Simulation summary

Formula	Space group	Case	Method	Remark	Result
Al2CuTa	Fmmm, No. 69	-	WC	doubtful	N(E) within ~0.4 eV of E_F 0.960 states/eV per atom
N2SiZn	R3m, No. 160	-	HSE06@PBE	-	theoretical electronic band gap 2.1 eV
BiSbAs2SeTe5	Cm	-	PBE+D3(BJ)	-	energy of mixing ΔE_mix (reference states: BiSb3SeTe5 and BiAs3SeTe5, both in space group Cm) 17.96 meV/atom
AgAl5Ti2	P2, No. 3	point defect W_Ti (site 2 of 2), 25% W substitution	DFT-r2SCAN	-	N(E) within ~0.4 eV of E_F 0.586 states/eV per atom